Simulation summary

PBEsol gives Mg3Hg3Zn2O8 (space group P4mm, #99) a formation energy of -1.35 eV/atom. r2SCAN-L predicts that MgZn2S3 (space group Cmc21, #36) (remark: doubtful: it includes the strain energy of another functional's geometry) has a formation energy of -1.16 eV/atom. WC gives SrAuGe3 (space group I4mm, #107) a formation energy of -0.47 eV/atom. r2SCAN gives HfWSi (space group Ima2, #46) a formation energy of -0.44 eV/atom. OFR2 gives ZnNi2Sb (space group Fm-3m) a formation energy of -0.09 eV/atom. PET-OMat-S (machine-learned potential) predicts that Bi2Te5 (space group Fdd2) has a formation energy of -0.03 eV/atom. BEEF-vdW gives KNbSe2 (space group P63/mmc, #194) a formation energy of -0.97 eV/atom. r2SCAN gives CsO (space group Cmce) a formation energy of -1.14 eV/atom. Experiment gives Cs2O2 (Immm) a formation enthalpy of -120.5 kcal/mol, or -1.306 eV/atom. HSE06 gives Ba2PdGe (space group R3m, #160) a formation energy of -0.70 eV/atom. r2SCAN+D3(BJ) predicts that Ca6Pd2SbAu3 (space group Immm) has a formation energy of -0.83 eV/atom. r2SCAN+rVV10 gives Ba2AsTaO6 (space group Fm-3m, #225) a formation energy of -2.75 eV/atom. LDA gives HgMnSeTe (space group P3m1, #156) (remark: not the ground state; doubtful: it includes the strain energy of another functional's geometry) a formation energy of 0.07 eV/atom. r2SCAN+SOC predicts that Sc2ZrN (space group Immm, #71) has a formation energy of -1.02 eV/atom. r2SCAN+SOC gives TiNbGeC (space group P63mc, #186) a formation energy of -0.77 eV/atom. PBEsol gives Ba3Sr (space group Fm-3m) a formation energy of 0.00 eV/atom. PET-OMat-S (machine-learned potential) predicts that LiYAuAl (space group F-43m, #216) has a formation energy of -0.63 eV/atom. LDA gives BaAl2Se2Te2 (space group Cccm, #66) (remark: doubtful: it includes the strain energy of another functional's geometry) a formation energy of -1.05 eV/atom. r2SCAN gives SrGa2S4 (space group I422) a formation energy of -1.37 eV/atom. LDA gives Ba2ZrSnO6 (space group Fm-3m, #225) a formation energy of -3.23 eV/atom. r2SCAN+rVV10 predicts that Lu2PbF2 (space group R-3m, #166) has a formation energy of -2.12 eV/atom. PBEsol gives Sc3PdNi2 (space group P4/mmm, #123) a formation energy of -0.63 eV/atom. LDA gives Al3BSb4 (space group Amm2, #38) a formation energy of 0.08 eV/atom. MACE-MPA-0 (machine-learned potential) predicts that Co3Pt6Cu2Ni (space group C2/m) has a formation energy of -0.07 eV/atom. PBEsol gives AcTlSe2 (space group R-3m) a formation energy of -1.37 eV/atom. r2SCAN gives Y3CoAl3Sn2 (space group P-62m, #189) a formation energy of -0.66 eV/atom. r2SCAN+rVV10 gives AgCuMnSiTe4 (space group I-4) a formation energy of -0.19 eV/atom. HSE06 predicts that VGa3 (space group I4/mmm, #139) has a formation energy of -0.23 eV/atom. AM05 predicts that Au4In7Sb (space group P-43m) has a formation energy of -0.22 eV/atom. r2SCAN+D3(BJ) predicts that WMo2S4Te2 (space group Cm, #8) has a formation energy of -0.77 eV/atom. PBEsol predicts that RbInPH (space group P63mc, #186) has a formation energy of -0.30 eV/atom. OFR2 predicts that AlNbO4 (space group P2/c) has a formation energy of -2.92 eV/atom. LDA gives CaCd2La (space group Fm-3m, #225) a formation energy of -0.38 eV/atom.